First-principles data

We ran r²SCAN on Sc3InN4 (Pm-3m) (under 7.5 GPa pressure) and found that its mean atomic volume is 11 Å^3/atom.

We ran AFQMC on CsRbLi2Se2 (P4mm) and found that its cohesive energy is 3.075 eV atom⁻¹.

We ran HSE on NiAs-type ScTe (P63/mmc) (+2% [1-100] uniaxial strain, lateral dimensions fixed) and found that its calculated band gap is 0.0 eV.

When In4As3Sb (R3m) (biaxially strained by -1.5% in the (0001) plane) is calculated with GGA-PBEsol (remark: without LO-TO splitting), the highest Γ-point phonon frequency is 217 cm⁻¹.